Simulation summary

Y3SbO7 (space group Cmcm), point defect Si_Sb, substituted fraction x = 1/4; HSE06; lattice parameter along the a axis 7.413 Å; lattice constant b 10.36 Å; c-axis length 7.371 Å; average nearest-neighbor distance at the 6-coordinate dopant site 1.797 Å; volumetric strain based on volume per atom -2.020 %
MnFe6Ge (space group P-6m2), neutral point defect Ge_Fe (site 2 of 2), pure-element reservoirs, 24-atom supercell; r2SCAN; formation energy -0.02 eV
RbSb (space group P212121), (001) facet, t_film = 12.7 Å; r2SCAN; calculated electronic band gap 1.07 eV; vs measured: bulk RbSb (P212121): band gap = 0.88 eV
MgSc3Pt2 (space group Pmc21), point defect Ti_Sc (site 1 of 3), substituted fraction x = 1/12; HSE06; electronic density of states near the Fermi level (within about 0.4 eV) 0.551 states/eV per atom
PtAu3 (space group P-6m2), (11-20) facet, t_film = 5.6 Å; PBEsol; workfunction 5.17 eV
Zr2WCr3 (space group R-3m); rSCAN (remark: doubtful: it includes the strain energy of another functional's geometry); formation energy per atom 0.11 eV/atom
Ti4C3Bi (space group P63/mmc); r2SCAN; lattice parameter along the a axis 3.174 Å; c-axis length 23.67 Å
YFeF6 (space group C2/m), two-dimensional structure, 1 layer thick; LDA; net spin moment 0.62 Bohr magnetons per atom
KScSe2, thin (11-20)-oriented layer, around 14 Å in thickness, indices relative to the ordered structure's axes; TASK; electron affinity 2.20 eV
TiAu2 (space group I4/mmm), point defect W_Ti, substituted fraction x = 1/9; r2SCAN; lattice parameter along the a axis 3.432 Å; c-axis length 8.586 Å; average nearest-neighbor distance at the 10-coordinate dopant site 2.834 Å; volumetric strain based on volume per atom -0.122 %
Sr5Ta3SbO15 (space group P3m1); HSE06; density 6.943 g/cm3; average distance from each atom to its closest neighbor 2.051 Å; lattice parameter along the a axis 5.661 Å; c-axis length 11.57 Å; Ta–neighbour distance averaged over the 3 closest atoms 1.910 Å; Sb–neighbour distance averaged over the 3 closest atoms 1.895 Å
ordered CoGe0.2Si0.8 (space group P4/m), (110) facet, t_film = 13.6 Å; r²SCAN+rVV10; surface energy σ 1.22 J/m2
Al4Hf2NbC6 (space group R-3m), Zr substituting for Hf, 1 in 8; PBEsol; substitution energy E_sub 0.09 eV
BaAl2O4 (space group C2); r²SCANh; calculated electronic band gap 5.37 eV; vs measured: BaAl2O4 (P63): band gap = 5.8 eV (approximate)
LiBeN (space group P21/c), point defect Ge_N, substituted fraction x = 1/16; r²SCAN+D3(BJ); calculated E_gap (HOMO-LUMO) 0.782 eV
Ni3Cu2Ga (space group Cmmm), (100) surface, 11.0 Å film; HSE06 (remark: doubtful: it includes the strain energy of another functional's geometry); surface energy σ 1.75 J/m2